Computed values

Within TASK, Ba3W2O9 [R-3c] is found to have a theoretical difference between the minimum direct gap and the fundamental gap with the TASK functional of 0.05 eV.

Within r2SCAN meta-GGA, the (01-12) surface of Mg6PtHf5I36 [P321, trigonal] (remark: perhaps lowered by a distortion) is found to have an E_surf of 0.10 J/m^2.

The (001) surface of Ge2As2S6ClF [P-1] was studied in r2SCAN+rVV10, where its semilocal ionisation potential IP = E_vac − EV equals 7.04 eV and its E_vac − E_CBM (semilocal DFT) equals 4.70 eV.

SbO(SO4)F [P2_1/c, monoclinic] was studied in r2SCAN+rVV10, averaged at 300 K, where its mean hole effective mass mh* equals 5.10 m₀.

Within r2SCAN meta-GGA, InSiO2(AsO4) [C2, monoclinic] is found to have a formation enthalpy of -2.02 eV per atom.

Within the study of doping limits (r2SCAN, against HSE06's band edges), ordered K0.75Li0.25Si [P2_13, cubic] is found to have an n-type doping limit below the CBM of 0.59 eV.

AgVO2(OH)2 [C2/c, monoclinic] was studied in r2SCAN+rVV10, where its magnetic moment equals 0.00 Bohr magnetons per atom.

Within r2SCAN meta-GGA, CuSbSe [Cm, monoclinic] is found to have a mass per unit volume of 5.59 g/cm^3, an energy relative to the most stable decomposition products of 32 meV atom⁻¹ and an E_coh per atom of 3.12 eV per atom.

AgPaO3 [Pnma, orthorhombic] was studied in r2SCAN meta-GGA, where its modulus of rigidity equals 36 GPa and its Young modulus equals 98 GPa.

Within r2SCAN meta-GGA, ordered CuAuTe2.5Se0.5 [Pmmn, orthorhombic] is found to have a magnetic moment of 0.00 Bohr magnetons per atom.

Ti5N6 [P-4m2, tetragonal] was studied in r2SCAN meta-GGA, where its mass per unit volume equals 4.58 g/cm^3, its energy relative to the most stable decomposition products equals 88 meV atom⁻¹, its E_coh per atom equals 6.46 eV per atom and its electronic DOS g(EF) equals 0.33 per eV per atom.

SrLaPrCo2ThO8 [P4mm, tetragonal] was studied in HSE06 hybrid DFT (remark: 4f moments left out), where its maximum atomic magnetic moment μ_max equals 2.51 μB, its μ_0M_s equals 0.00 T and its E(lowest non-FM order) − E(FM) equals -96 meV per magnetic atom.